DFT results

r2SCAN+rVV10 gives (001)-oriented polar orthorhombic ZrO2 (space group Pca2_1) between short-circuited titanium-terminated TiN(111) electrodes (8 cation planes thick, rock-salt TiN strained to fit the film, abrupt single-domain model, polarization counted from cubic fluorite, with 1/2 O added and 1/2 H added for each outermost cation at its top interface, polarized toward the top interface, at the interface that the polarization points toward) (remark: not checked against measurements; the film reconstructed here) an areal density of contacts from the film's H to the electrode's Ti of 3.8 per nm², a shortest length of contacts from the film's H to the electrode's Ti of 1.99 Å, a mean length of contacts from the film's H to the electrode's Ti of 2.05 Å, an areal density of contacts from the film's O to the electrode's Ti of 33.8 per nm², a shortest length of contacts from the film's O to the electrode's Ti of 2.07 Å and a mean length of contacts from the film's O to the electrode's Ti of 2.18 Å.